transition-state theory on optB88-vdW//r2SCAN+rVV10 run on bare Mo(110) surface, reaction [C4H9S]* + AlCl3 → Cl* + [C4H9S]AlCl2 at a full inhibitor layer of butanethiol (bound by BuSH → C4H9S* + ½ H2; 5.9 per nm²), in-plane cell area 1.54 nm², pressure of the gas 10 Pa (remark: not checked against measurements; from a constrained structure, not a true saddle; the products lie above the transition state; the top may be a constrained point on the way into the layer; with estimated vibrations) finished: log10 of the net rate per site in s⁻¹, ignoring competing reactions (150 °C) = -21.3, log10 of the net rate per site in s⁻¹, ignoring competing reactions (250 °C) = -17.2, log10 of the net rate per site in s⁻¹, ignoring competing reactions (350 °C) = -14.3
transition-state theory on r2SCAN+rVV10 run on bare Ru(0001) surface, reaction MoCl5 → MoCl4* + Cl* at a full inhibitor layer of butylphosphonic acid (bound by BuPO3H2 → PC4H10O3* + ½ H2; 5.7 per nm²), less one molecule per cell,, in-plane cell area 1.57 nm², pressure of the gas 10 Pa (remark: not checked against measurements; an inhibitor lifts off the surface, over an unknown barrier; each molecule is taken to wait as the bound ion; from a constrained structure, not a true saddle; includes a rearrangement of the surface; other bonds change too; the adsorbed precursor is ionized, so this holds only at about one per cell; the inhibitors move aside, over an unknown barrier; the reference layer relaxed to a lower form; the top may be a constrained point on the way into the layer; with estimated vibrations) finished: log10 of the net rate per site in s⁻¹, ignoring competing reactions (550 °C) = -0.8
r2SCAN+rVV10 run on clean TiN(100) surface, tricarbonyl(cycloheptatriene)molybdenum adsorbed on a full inhibitor layer of trimethoxy(propyl)silane (bound by Si(nPr)(OMe)3 → SiC5H13O2* + CH3O*; 1.7 per nm²), less one molecule per cell,, lateral cell area: 1.78 nm² (remark: not checked against measurements) finished: molecular adsorption energy (negative if bound) = -2.01 eV
transition-state theory on optB88-vdW//r2SCAN+rVV10 run on non-crystalline SiO2 with 4.1 surface OH groups per square nanometer, reaction Ru(tmm)(CO)3 → Ru(tmm)(CO)2* + CO (Ru(tmm)(CO)3 = tricarbonyl(trimethylenemethane)ruthenium) at a full inhibitor layer of phenol (bound by phenol + OH* → C6H5O* + H2O; 4.1 per nm²), less one molecule per cell,, in-plane cell area 1.45 nm², pressure of the gas 10 Pa (remark: not checked against measurements; from a constrained structure, not a true saddle; one patch of a glass that a learned potential made; the constraint may raise the top; the slab has a lower form; with estimated vibrations) finished: log10 of the rate constant of the reaction from the adsorbed state in s⁻¹ (250 °C) = -14.3
rev-vdW-DF2//r2SCAN+rVV10 run on non-crystalline InGaZnO4 with 6.9 surface OH groups per square nanometer, reaction Hf(OtBu)4 → Hf(OtBu)3* + OtBu* (with one of the surface's OH pulled off it and onto the Hf in the product's settled form; Hf(OtBu)4 = tetrakis(tert-butoxo)hafnium), lateral cell area: 2.33 nm² (remark: r2SCAN+rVV10 missed its lab check on barriers; a lower path may exist; includes a rearrangement of the surface; one patch of a glass that a learned potential made; the adsorbed molecule has a nearly broken bond; the slab has a lower form) finished: activation barrier (from the adsorbed state) = 1.43 eV
transition-state theory on HSE06-D3(BJ)//r2SCAN+rVV10 run on a-Si3N4 surface at coverages of 4.3 nm⁻² for F and 4.3 nm⁻² for NH, reaction N-H* + Hf(NEtMe)4 → N-Hf(NEtMe)3* + HNEtMe (Hf(NEtMe)4 = tetrakis(ethylmethylamido)hafnium), in-plane cell area 1.16 nm², pressure of the gas 10 Pa (remark: r2SCAN+rVV10 missed its lab check on sticking probabilities; crowded by its periodic images; its edge-sharing tetrahedra may be unusually reactive; one patch of a glass that a learned potential made; the slab has a lower form; with estimated vibrations) finished: Arrhenius activation energy of the reaction from the adsorbed state (250 °C) = 0.59 eV, log10 of the rate constant of the reaction from the adsorbed state in s⁻¹ (250 °C) = 7.8, log10 of the reverse rate constant in s⁻¹ (250 °C) = 3.8, log10 of the reaction probability per collision (250 °C) = -1.2
rev-vdW-DF2//r2SCAN+rVV10 run on disordered RuO2 layer on Ru(0001), with 3.8 OH per nm² (a model of ruthenium's native oxide), carrying the product of O-H* + MoF6 → O-MoF5* + HF, reaction MoF5* + H2 → MoHF4* + HF, lateral cell area: 1.57 nm² (remark: not checked against measurements; its electronic state is in doubt; one patch of a glass that a learned potential made; the precursor's own reaction is doubtful) finished: activation barrier (from the adsorbed state) = 1.24 eV, transition-state energy (relative to the separated reactants) = 1.12 eV
transition-state theory on optB88-vdW//r2SCAN+rVV10 (no better than guessing on published processes) run on NiAl(110) (bare) vs. a-Si3N4 (NH2: 4.3 nm⁻², NH: 4.3 nm⁻²), initial uptake of MoF6 with no inhibitor, precursor pressure of 10 Pa (remark: r2SCAN+rVV10 missed its lab check on sticking probabilities; first steps on ideal surfaces, not a film's selectivity; one patch of a glass that a learned potential made; the slab has a lower form; this approach missed its lab check on selectivity; uptake on NiAl(110) may be too high) finished: log10 of the uptake rate on NiAl(110) over that on Si3N4 (250 °C) = 0.5, log10 of the uptake rate on NiAl(110) over that on Si3N4 (400 °C) = 1.8
transition-state theory on HSE06-D3(BJ)//r2SCAN+rVV10 run on surface-hydroxylated (-111)-oriented monoclinic HfO2 carrying 2.3 terminally bound and 2.3 bridged OH per nm², reaction O-H* + Ru(EtCp)2 → O-Ru(EtCp)* + EtCpH (Ru(EtCp)2 = bis(ethylcyclopentadienyl)ruthenium) at a full inhibitor layer of aniline (bound by aniline + OH* → C6H6N* + H2O; 4.6 per nm²), less one molecule per cell,, in-plane cell area 1.31 nm², pressure of the gas 10 Pa (remark: not checked against measurements; from a constrained structure, not a true saddle; the final products' energy is unknown; with estimated vibrations) finished: log10 of the net rate per site in s⁻¹, ignoring competing reactions (150 °C) = -68.7, log10 of the net rate per site in s⁻¹, ignoring competing reactions (250 °C) = -55.8, log10 of the net rate per site in s⁻¹, ignoring competing reactions (350 °C) = -47.0
transition-state theory on optB88-vdW//r2SCAN+rVV10 (no better than guessing on published processes) run on amorphous MoO3 slab model of molybdenum native oxide with 4.1 OH/nm² compared to an amorphous SiO2 slab with 4.1 OH/nm², initial uptake of bis(ethylbenzene)molybdenum with no inhibitor, precursor pressure of 10 Pa (remark: r2SCAN+rVV10 missed its lab check on sticking probabilities; first steps on ideal surfaces, not a film's selectivity; one patch of a glass that a learned potential made; the limits are for a further step that takes 1 s or no time; the slab has a lower form; this approach missed its lab check on selectivity; uptake on SiO2 is rough; uptake on oxidised Mo may be too high) finished: lower limit of log10 of the uptake rate on oxidised Mo over that on SiO2 (150 °C) = 0.0, lower limit of log10 of the uptake rate on oxidised Mo over that on SiO2 (250 °C) = 2.0, lower limit of log10 of the uptake rate on oxidised Mo over that on SiO2 (350 °C) = 2.6, upper limit of log10 of the uptake rate on oxidised Mo over that on SiO2 (150 °C) = 3.2, upper limit of log10 of the uptake rate on oxidised Mo over that on SiO2 (250 °C) = 6.3, upper limit of log10 of the uptake rate on oxidised Mo over that on SiO2 (350 °C) = 8.4
transition-state theory on HSE06-D3(BJ)//r2SCAN+rVV10 run on Si(100)-(2×1), with one H on each dimer atom, carrying the product of Si-H* + Mo(NMe2)4 → Si-Mo(NMe2)3* + HNMe2, reaction Mo(NMe2)3* + H2 → MoH(NMe2)2* + HNMe2, 1.18 nm² cell, gas at 10 Pa (remark: not checked against measurements; the precursor's own reaction is doubtful) finished: Arrhenius activation energy of desorption of the gaseous product (250 °C) = 0.64 eV, log10 of the rate constant of desorption of the gaseous product in s⁻¹ (250 °C) = 11.0
r2SCAN+rVV10 run on bare Ir(111), MoO2Cl2 adsorbed on a full inhibitor layer of aniline (bound by aniline → aniline*; 1.3 per nm²), 1.59 nm² cell (remark: not checked against measurements) finished: molecular adsorption energy (negative if bound) = -2.86 eV